DFT results

The (100) surface of HfPd2Cu [I4/mmm] (9.8 Å film) was studied in DFT-HSE06, where its work function Φ equals 4.07 eV. Within DFT-r2SCAN, LuBiO4(010) surface [P2/c] (10.8 Å thick layer) (remark: doubtful: the cells may differ in a second way, such as a distortion that only some of them made, so their differences needn't come from the stated change) is found to have a calculated min. direct gap of 1.456 eV. ordered PuSe0.75S0.25 [Pm-3m] was studied in DFT-PBEsol, where its D(E) averaged from about 0.4 eV below to about 0.4 eV above EF equals 2.966 states/eV per atom, its spin polarisation near the Fermi level equals 89.99 %, its Voigt–Reuss–Hill shear modulus equals 42.33 GPa, its Young's modulus (Voigt–Reuss–Hill average) equals 107.7 GPa, its maximum phonon frequency at Γ (simulation cell) equals 213.5 cm⁻¹ and its maximum site-projected spin moment equals 5.004 μB. Within DFT-HSE06, the (10-10) surface of Fe2Co2PtNi [P-3m1] (10.5 Å film) is found to have a D(E) averaged from about 0.2 eV below to about 0.2 eV above EF of 0.154 states/eV per atom, a spin polarisation near the Fermi level of 36.00 % and a maximum site-projected spin moment of 3.400 μB. Within DFT-PBEsol, TaPt4 [I4/m] is found to have a calculated energy band gap of 0.00 eV. Within DFT-r2SCAN, a (10-10)-oriented film of KCoCl3 (slab thickness of about 12 Å, indexed in the ordered cell, K atoms nearest the surface replaced with Rb) is found to have a maximum site-projected spin moment of 2.611 μB. Within PET-MAD-S 1.6 (machine-learned potential), TaPd8 [I4/mmm] is found to have a minimum optical phonon frequency ω_min at the Γ point (imaginary modes negative) of 107.4 cm⁻¹. A neutral H interstitial in MnFePt2Ni12 [P4/mmm] (32-atom cell, μi = μi(pure element)) was studied in DFT-r2SCAN (remark: doubtful: it includes the strain energy of another functional's geometry), where its E_f equals 0.22 eV. Within rev-vdW-DF2, Bi incorporated on the Se sublattice (site 4 of 4) in ordered In0.5Ga0.5Se [P3m1] (sublattice concentration 1/16) (remark: doubtful: the moment doesn't fit the electron count, so bands are partly filled on this k-mesh) is found to have a total spin moment per cell of 0.556 μB and a maximum site-projected spin moment of 0.164 μB. Within DFT-PBEsol, Cr2WPt [Ama2] is found to have a formation energy per atom of -0.01 eV/atom. Vanadium incorporated on the Sn sublattice in orthorhombic magnesium tin nitride (sublattice concentration 1/8) was studied in AM05+U, where its total spin moment per cell equals 1 μB and its maximum site-projected spin moment equals 0.986 μB. Within HISS, Lu substituting for Sc in Sc2IrNi3 [R-3m] (1 in 8) is found to have a D(E) averaged from about 0.4 eV below to about 0.4 eV above EF of 0.539 states/eV per atom.